DFT-PBEsol gives CoPt3Ni2Si3 (space group P3m1) a ΔE_f of -0.4 eV per atom. DFT-PBEsol predicts that YSc2InN4 (space group I4/mmm) has a calculated electronic band gap of 0.7 eV. DFT (LDA) gives Ta2InSnS4 (space group P-6m2) (+1.5% uniaxial strain along [0001]) a near-Fermi-level density of states (DOS, window half-width ≈ 0.4 eV) of 0.354 states/eV per atom. DFT (LDA) predicts that Cs2MnTe2 (space group Ibam) (remark: doubtful) has a hole eff. mass (directional harmonic avg.) of 1.496 m0. DFT-PBEsol predicts that Co5Ag2Cu (space group P3m1) (-2.25% biaxial strain in the (0001) plane) has an average volume per atom of 12 Å³ per atom. r2SCAN+rVV10 gives sulfur (space group P3121) a calculated smallest valence-to-conduction band gap at the same k-point of 2.547 eV. PET-OMAD-S (machine-learned potential) predicts that a 2D slab of platinum diselenide (+0.5% uniaxial strain in its plane, at right angles to a shortest lattice vector) (remark: without LO-TO splitting) has a maximum zone-center phonon frequency (no LO-TO splitting) of 236 1/cm. SevenNet-l3i5 (machine-learned potential) predicts that Ru2CoSn (space group Pm-3m) has an average volume per atom of 15 Å³ per atom. PBE0@PBE predicts that InGaAlAs3 (space group Cm) (on the lattice of InGaAlP3) has a calculated electronic band gap of 2.4 eV. CHGNet 0.3.0 (machine-learned potential) predicts that CoNi3Si8 (space group R-3m) (+1% uniaxial strain along [100]) has an average volume per atom of 13 Å³ per atom. DFT-PBE gives SnGeSi (space group Imm2) (+2% uniaxial strain along [100]) a near-Fermi-level density of states (DOS, window half-width ≈ 0.2 eV) of 0.071 states/eV per atom, an E_strain of 2.258 meV per atom and an applied uniaxial stress (σ > 0 for tension) of 1.506 GPa. DFT-PBEsol predicts that theta-TaN (space group P-6m2) (at 12 GPa) has a lattice constant a of 2.894 Å, a c-axis length of 2.848 Å, a ρ_calc of 15.67 g/cc, an avg. NN distance r_NN of 2.195 Å, a shortest bond length from Ta to its first coordination sphere of 2.195 Å and a longest Ta bond length in the first coordination shell of 2.195 Å. As measured, TaN (hexagonal, P-62m) at ambient pressure has a density of 14.36 g/cm³ (theoretical (X-ray) density). As measured, TaN (δ, WC type, P-6m2) at ambient pressure has a = 2.925, c = 2.876 Å (N-deficient, TaN0.80-TaN0.90). RPBE gives RbYCr2O6 (space group P4/mmm) (-3.6% uniaxial strain along [100]) an electronic DOS g(E_F) of 0.483 states/eV per atom, a spin polarization near the Fermi level of 100 % and a maximum spin magnetic moment on a single atom of 1.901 μB. DFT (LDA) predicts that CuAl5 (space group Amm2) has a calculated electronic band gap of 0.0 eV. EAM (force field) gives TiAl (space group P-6m2) (-1% biaxial strain in the (0001) plane) (remark: without LO-TO splitting) a maximum zone-center phonon frequency (no LO-TO splitting) of 282 1/cm. DFT-PBE gives Cs2TlGaI3F3 (space group R3m) a conduction-band effective mass of 0.62 m0.